DFT results

Within transition-state theory on ωB97M-V//r²SCAN+rVV10, the reaction C2F3O2* + H2 → CF3COOH + H* at a full inhibitor layer of CF3COOH (bound by CF3COOH + NH2* → C2O2F3* + NH3; 3.4 per nm²) on amorphous Si3N4 surface with 4.3 NH2 nm⁻² and 4.3 NH nm⁻² (1.16 nm² cell, gas at 10 Pa) (remark: r2SCAN+rVV10 missed its lab check on layers' densities and losses; its edge-sharing tetrahedra may be unusually reactive; one patch of a glass that a learned potential made; the loss may only thin the layer; the slab has a lower form) is found to have a lg(r_net / s⁻¹) per site, competing pathways excluded, T = 150 °C of -23.3, a lg(r_net / s⁻¹) per site, competing pathways excluded, T = 250 °C of -18.4, a lg(r_net / s⁻¹) per site, competing pathways excluded, T = 350 °C of -15.1 and a lg(r_net / s⁻¹) per site, competing pathways excluded, T = 450 °C of -12.7.
The reaction AlMe3 → AlC2H6* + CH3* (AlMe3 = trimethylaluminium) on amorphous SiO2 film surface with an areal OH density of 4.1/nm² (1.45 nm² cell, gas at 10 Pa) was studied in transition-state theory on optB88-vdW//r²SCAN+rVV10 (remark: r2SCAN+rVV10 missed its lab check on sticking probabilities; one patch of a glass that a learned potential made; the slab has a lower form; with estimated vibrations), where its lg(r_net / s⁻¹) per site, competing pathways excluded, T = 150 °C equals -20.4, its lg(r_net / s⁻¹) per site, competing pathways excluded, T = 250 °C equals -16.7, its lg(r_net / s⁻¹) per site, competing pathways excluded, T = 350 °C equals -14.2 and its lg(r_net / s⁻¹) per site, competing pathways excluded, T = 450 °C equals -12.4.
The reaction Mo(CO)6 → Mo(CO)5* + CO at a full inhibitor layer of hexanethiol (bound by HexSH + OH* → C6H13S* + H2O; 4.5 per nm²), less one molecule per cell, on amorphous Al2O3 film surface with an areal OH density of 7.2/nm² (1.11 nm² cell, gas at 10 Pa) was studied in transition-state theory on HSE06-D3(BJ)//r²SCAN+rVV10 (remark: not checked against measurements; from a constrained structure, not a true saddle; one patch of a glass that a learned potential made; the slab has a lower form; with estimated vibrations), where its lg(r_net / s⁻¹) per site, competing pathways excluded, T = 150 °C equals -26.5, its lg(r_net / s⁻¹) per site, competing pathways excluded, T = 250 °C equals -21.5 and its lg(r_net / s⁻¹) per site, competing pathways excluded, T = 350 °C equals -18.1.
The reaction HfCp2Cl2 → Hf(C5H5)2Cl* + Cl* (HfCp2Cl2 = dichlorobis(cyclopentadienyl)hafnium) at a full inhibitor layer of (dimethylamino)trimethylsilane (bound by SiMe3(NMe2) → SiC5H14N* + ½ H2; 2.0 per nm²), less one molecule per cell, on bare (110) face of tungsten (1.48 nm² cell, gas at 10 Pa) was studied in transition-state theory on rev-vdW-DF2//r²SCAN+rVV10 (remark: not checked against measurements; the product can fall back, so it assumes a further step that takes 1 s; with estimated vibrations), where its lg(r_net / s⁻¹) per site, competing pathways excluded, T = 150 °C equals 4.1, its lg(r_net / s⁻¹) per site, competing pathways excluded, T = 250 °C equals 3.0 and its lg(r_net / s⁻¹) per site, competing pathways excluded, T = 350 °C equals 0.2.
The reaction [C2H5S]* + HfCl4 → Cl* + [C2H5S]HfCl3 at a full inhibitor layer of ethanethiol (bound by EtSH → C2H5S* + ½ H2; 6.3 per nm²) on bare (0001) face of ruthenium (1.57 nm² cell, gas at 10 Pa) was studied in transition-state theory on optB88-vdW//r²SCAN+rVV10 (remark: not checked against measurements; from a constrained structure, not a true saddle; with estimated vibrations), where its lg(r_net / s⁻¹) per site, competing pathways excluded, T = 150 °C equals -16.6, its lg(r_net / s⁻¹) per site, competing pathways excluded, T = 250 °C equals -13.6 and its lg(r_net / s⁻¹) per site, competing pathways excluded, T = 350 °C equals -11.5.
The reaction [C4H12NSi]H* + HfCl4 → [C4H12NSi]HfCl3* + HCl at a full inhibitor layer of bis(dimethylamino)dimethylsilane (bound by SiMe2(NMe2)2 + 2 H* → SiC4H13N* + C2H7N; 2.0 per nm²) on amorphous WO3 with 4.1 OH per nm² (a model of tungsten's native oxide) (1.46 nm² cell, gas at 10 Pa) was studied in transition-state theory on HSE06-D3(BJ)//r²SCAN+rVV10 (remark: not checked against measurements; a product has no bond to the surface, and might desorb; from a constrained structure, not a true saddle; one patch of a glass that a learned potential made; other bonds change too; the products lie above the transition state; the reference layer relaxed to a lower form; with estimated vibrations), where its lg(r_net / s⁻¹) per site, competing pathways excluded, T = 150 °C equals -4.2, its lg(r_net / s⁻¹) per site, competing pathways excluded, T = 250 °C equals -0.8 and its lg(r_net / s⁻¹) per site, competing pathways excluded, T = 350 °C equals -0.2.
The reaction Ru(tmm)(CO)3 → Ru(tmm)(CO)2* + CO* (Ru(tmm)(CO)3 = tricarbonyl(trimethylenemethane)ruthenium) at a full inhibitor layer of methanesulfonic acid (bound by MeSO3H → CH3SO3* + ½ H2; 5.4 per nm²) on bare Cu(111) (1.48 nm² cell, gas at 10 Pa) was studied in transition-state theory on rev-vdW-DF2//r²SCAN+rVV10 (remark: not checked against measurements; a higher saddle may lie on the way; a surface atom is drawn up, over an unknown barrier; an unconfirmed saddle; the inhibitors move aside, over an unknown barrier; the product can fall back, so it assumes a further step that takes 1 s; the reference layer relaxed to a lower form; with estimated vibrations), where its lg(r_net / s⁻¹) per site, competing pathways excluded, T = 150 °C equals -28.5, its lg(r_net / s⁻¹) per site, competing pathways excluded, T = 250 °C equals -25.6 and its lg(r_net / s⁻¹) per site, competing pathways excluded, T = 350 °C equals -23.5.
The reaction O-H* + Ti(NMe2)4 → O-Ti(NMe2)3* + HNMe2 (Ti(NMe2)4 = tetrakis(dimethylamido)titanium) on amorphous HfO2 film surface with an areal OH density of 6.7/nm² (1.19 nm² cell, gas at 10 Pa) was studied in transition-state theory on ωB97M-V//r²SCAN+rVV10 (remark: r2SCAN+rVV10 missed its lab check on sticking probabilities; includes a rearrangement of the surface; one patch of a glass that a learned potential made; other bonds change too), where its lg(r_net / s⁻¹) per site, competing pathways excluded, T = 150 °C equals 4.2, its lg(r_net / s⁻¹) per site, competing pathways excluded, T = 250 °C equals 4.2, its lg(r_net / s⁻¹) per site, competing pathways excluded, T = 350 °C equals 4.1 and its lg(r_net / s⁻¹) per site, competing pathways excluded, T = 450 °C equals 3.9.